bixbyite In2O3 (space group Ia-3), Au on In's site, charge +1, spin 1/2, on the In site with 6 O at a mean 2.18 Å, about Ci symmetry, nucleus: In with 6 O at 2.11 to 2.23 Å, 3.84 Å from the atom with the most spin, mean of 2 alike by HSE06 (remark: this charge is never the stable one; the isotropic part lacks core polarization) -> ¹¹⁵In hyperfine A-tensor eigenvalue with the smallest absolute value -4.00 MHz, principal ¹¹⁵In hyperfine coupling constant of intermediate magnitude -5.56 MHz, ¹¹⁵In HFC tensor principal value of greatest magnitude -5.84 MHz
zinc-blende InP (space group F-43m), C on P's site next to Cd on In's site, charge -1, spin 1/2, about C3v symmetry, nucleus: In with 4 P at 2.56 to 2.57 Å, 6.24 Å from the atom with the most spin, mean of 3 alike by HSE06 (remark: rough, as it's sensitive to the k-mesh; the isotropic part lacks core polarization) -> ¹¹⁵In hyperfine A-tensor eigenvalue with the smallest absolute value 2.03 MHz, principal ¹¹⁵In hyperfine coupling constant of intermediate magnitude 2.51 MHz, ¹¹⁵In HFC tensor principal value of greatest magnitude 10.5 MHz